Computed values

We ran r²SCAN on RbFe2Pd2As2 [C2/m] and found that its density is 6.60 g cm⁻³, its cohesive energy is 3.76 eV per atom and its total density of states (TDOS) at E_F is 0.32 per eV per atom.

When CaBe(CO3)2 [I-42d] is calculated with r²SCAN, the shear modulus of elasticity is 42 GPa and the Young's modulus E is 109 GPa.

When Zr5CuSi3 [P63/mcm] is calculated with r²SCAN, the magnetic moment is 0.0 Bohr magnetons per atom.

When Ni5F12 [C2/m] is calculated with r2SCAN+U (remark: the magnetic order is undecided), the largest atomic magnetic moment is 1.65 μB, the μ_0M_s is 0.00 T, the absolute spin polarisation at the Fermi level is 0.0 % and the energy by which FM order is favored over the best competing order is -3 meV per magnetic atom.